We ran r2SCAN on HSE06 geometries on hafnium-site vanadium in monoclinic HfO₂ [#14] (charge 0, spin 1/2, about C1 symmetry, nucleus: O with 1 V at 1.88 Å and 2 Hf at 2.10 to 2.17 Å, 1.88 Å from the atom with the most spin) and found that its ¹⁷O quadrupole coupling constant is -2.60 MHz and its site spin magnetisation (Voronoi-cell integration) is -0.012 electrons.